monoclinic HfO2 in P2_1/c, No. 14, nearest-neighbor Ta_Hf–H_i pair, charge 0, C1 symmetry; PBEsol at r²SCAN's lattice; bond length H-Ta (at the defect): 1.775 Å
ordered Hf0.5Zr0.5O2 in Pc, No. 7, nearest-neighbor Ta_Hf–H_i pair, polar orthorhombic phase, Hf and Zr in alternate (001) planes, charge -2, C1 symmetry; PBEsol at r²SCAN's lattice; bond length H-Ta (at the defect): 1.803 Å